Simulation summary

Task: estimate the PBEsol result for TlLaHgBr6 (No. 149) (under 1 GPa pressure).
Answer: theoretical minimum vertical band gap 1.791 eV

Task: estimate the HSE06 result for Sr2YAgSe4 (No. 10) (under 8 GPa pressure).
Answer: theoretical minimum vertical band gap 1.912 eV

Task: estimate the HSE06 result for α-PbBiVO5 (under 7.5 GPa pressure).
Answer: theoretical minimum vertical band gap 3.905 eV

Q: What does HSE06 give for cubic AgTaO3?
A: The theoretical minimum vertical band gap is 3.732 eV.

Q: What does B3LYP give for HfSiC2 (Pmc21) (-3.6% biaxial strain in the (001) plane)?
A: The theoretical minimum vertical band gap is 1.441 eV.

Q: What does RS-DDH give for RbAu (No. 225)?
A: The theoretical minimum vertical band gap is 3.508 eV.

Task: estimate the HSE06 result for ordered Mg0.5Cd0.25Zn0.25Se (No. 38).
Answer: theoretical minimum vertical band gap 2.567 eV

Q: What does HSE06 give for Mg3Nb2O8 (No. 12) (uniaxial ε_[001] = -4.5%, ε_⊥ = 0)?
A: The theoretical minimum vertical band gap is 6.208 eV, the strain-induced change in total energy is 14.82 meV atom⁻¹ and the axial stress under uniaxial loading (tensile positive) is -9.142 GPa.